First-principles data

With PBEsol, we obtain for intermetallic PdAuCu<sub>3</sub>(001) surface [C2/c, #15] (thickness t = 8.7 Å) a surface energy of 1.5 J/m2.
With PBEsol+D3, we obtain for H substituting for O (2-fold site) in Ba3CaGe2O8 [P-3m1] (1 in 16) (remark: doubtful: it includes the strain energy of another functional's geometry) a substitution energy of 5.1 eV.
Calculations on O substituting for N in CsC2N2I3 [Pmmn] (1 in 8) with r²SCAN+D4 yield a substitution energy of -1.7 eV.
Calculations on the (110) surface of HfZrCoNi [Amm2] (7.6 Å film) with r²SCAN yield a work function of 4.0 eV.
Calculations on intermetallic Zr<sub>5</sub>Fe<sub>4</sub>Rh(101) surface [P4/mmm, #123] (thickness t = 9.3 Å) with PBEsol yield a density of states within about 0.2 eV of the Fermi level of 1.002 states/eV per atom, a spin polarisation near the Fermi level of -8.24 % and a largest spin moment on one atom of 2.261 μB.
Calculations on HfZrTiNi4As4 [Pm] with PBEsol yield an energy of formation of -0.8 eV/atom.
Calculations on a neutral W-on-Mo antisite in Ta2WMo [Fm-3m] (32-atom cell) with r²SCAN+SOC yield a density of states within about 0.4 eV of the Fermi level of 0.739 states/eV per atom.
Calculations on ordered Zr<sub>0.5</sub>Ti<sub>0.5</sub>Fe [P4/mmm, #123] with EAM (force field) yield a bulk modulus of 140 GPa.
With PBEsol, we obtain for cadmium tin beryllium selenide (CdSnBeSe<sub>3</sub>) [P2<sub>1</sub>/m, #11] an energy of formation of -0.4 eV/atom.
Calculations on V2CuPtPd12 [I4/mmm] with r²SCAN yield a calculated band gap of 0.0 eV.
With r²SCAN, we obtain for Pb substituting for Mo in 2H-MoTe2 [P63/mmc] (1 in 8) (remark: doubtful: it includes the strain energy of another functional's geometry) a substitution energy of 3.5 eV.
With PET-MAD-S 1.6 (machine-learned potential), we obtain for a (11-20)-oriented surface of tungsten molybdenum nitride (W<sub>2</sub>MoN<sub>3</sub>) [P-6m2, #187] (thickness t = 5.7 Å) a surface energy of 2.0 J/m2.
With r²SCAN+rVV10, we obtain for a neutral Sn antisite on the Pb site in lead tin telluride (PbSnTe<sub>2</sub>) [R3m, #160] (periodic cell with 28 atoms) a calculated widest gap near the Fermi level of 0.547 eV and a calculated gap between filled and empty levels of 0.547 eV.
Calculations on intermetallic Ca<sub>3</sub>Mg<sub>4</sub>Sc(110) surface [P4/mmm, #123] (thickness t = 5.3 Å) with r²SCAN+D3(BJ) yield a calculated band gap of 0.0 eV.
With r²SCAN, we obtain for a (100) film of Pt2Ag5 (about 9 Å thick ({310} on the underlying cubic axes)) a work function of 4.9 eV.
Calculations on a neutral Ta-site vacancy (5-fold site) in C<sub>2</sub>SiTa<sub>2</sub>Ti [I4mm, #107] (30 atoms per supercell, pure elements as reference) with SevenNet-0 (machine-learned potential) (remark: doubtful: it relaxed to a cell whose proportions differ from the given one's by over 8%) yield a defect formation energy of 5.2 eV.
With PBEsol, we obtain for ordered Ti<sub>2</sub>PtSi<sub>0.5</sub>Ge<sub>1.5</sub> [Amm2, #38] a bulk modulus of 168 GPa.
With vdW-DF-cx, we obtain for a neutral Al-on-Y antisite in YAl [Pm-3m] (32-atom cell) a density of states within about 0.4 eV of the Fermi level of 0.472 states/eV per atom.
Calculations on a (010)-oriented surface of rubidium iridium oxide (Rb<sub>4</sub>IrO<sub>4</sub>) [C2/m, #12] (thickness t = 9.7 Å) with HSE06 (remark: doubtful: two programs disagree under PBEsol) yield a net moment of 0.3 μB/atom.
With PBEsol, we obtain for Mg3Y3Au2Ag [P-62m] a density of states within about 0.4 eV of the Fermi level of 0.775 states/eV per atom.
Calculations on AsSc<sub>3</sub>Te<sub>3</sub>(010) surface [P2<sub>1</sub>/m, #11] (thickness t = 9.9 Å) with MS-PBEl yield an electron affinity of 4.8 eV.
Calculations on alpha-uranic oxide [P-3m1, #164] with MACE-MPA-0+D3(BJ) (machine-learned potential) yield an energy of formation of -3.1 eV/atom. In experiments on UO3 (phase not stated), the formation enthalpy is -302 kcal/mol, or -3.27 eV/atom (298 K).
With PBEsol, we obtain for Mg substituting for Ge in Zr3GeO8 [I-42m] (1 in 4) (remark: doubtful: the moment doesn't fit the electron count, so bands are partly filled on this k-mesh) a calculated widest gap near the Fermi level of 4.012 eV and a calculated gap between filled and empty levels of 0.000 eV.
With HSE06, we obtain for P-site Ge in As<sub>4</sub>Ca<sub>3</sub>P<sub>2</sub>Sr<sub>3</sub> [P-62m, #189] (1/6 substitution) a largest spin moment on one atom of 0.164 μB.
With HSE06, we obtain for CdCu<sub>2</sub>GeSSe<sub>3</sub>(010) surface [Cm, #8] (thickness t = 4.0 Å) an electron affinity of 3.6 eV.
Calculations on yttrium neptunium antimonide (Y<sub>3</sub>NpSb<sub>4</sub>) [Pm-3m, #221] with HSE06 yield a net moment of 0.5 μB/atom.
Calculations on a neutral In-site vacancy (site 3 of 3) in ordered Sc<sub>0.625</sub>In<sub>0.375</sub>N [Pmmm, #47] (periodic cell with 32 atoms) with r²SCAN (remark: doubtful: the moment doesn't fit the electron count, so bands are partly filled on this k-mesh) yield a calculated widest gap near the Fermi level of 0.692 eV and a calculated gap between filled and empty levels of 0.000 eV.
Calculations on Cl<sub>5</sub>FTl<sub>2</sub>V [I4mm, #107] with r²SCAN yield an energy of formation of -1.6 eV/atom.
Calculations on a (100)-oriented surface of strontium palladium silicide (SrPd<sub>4</sub>Si<sub>4</sub>) [I4/m, #87] (thickness t = 8.3 Å) with PBEsol yield a surface energy of 1.4 J/m2.
With r²SCAN+D3(BJ), we obtain for intermetallic SrLa<sub>4</sub>Pt<sub>4</sub> [I4/m, #87] an energy of formation of -1.0 eV/atom.
With HSEsol, we obtain for a (10-10)-oriented film of magnesium cadmium zinc sulfide (MgCd<sub>3</sub>Zn<sub>2</sub>S<sub>6</sub>) (film thickness ca. 12 Å, Miller–Bravais indices {11-20} in the hexagonal parent, O substitution at the outermost S positions) an electron affinity of 3.7 eV.
With LDA, we obtain for the (11-20) surface of ScCuIn [P63/mmc] (9.0 Å film) a work function of 4.5 eV.